Simulation summary

Hf3Pd3Bi2Sb (space group P-6) was studied in PBEsol (remark: doubtful: the cell and its end members may not have kept one structure), where its HfPdSb–HfPdBi mixing energy (P-62m endmembers as reference) equals -11.18 meV/atom.
Hf3Pd3BiSb2 (space group P-62m) was studied in N12 (remark: doubtful: the cell and its end members may not have kept one structure), where its HfPdSb–HfPdBi mixing energy (P-62m endmembers as reference) equals -13.31 meV/atom.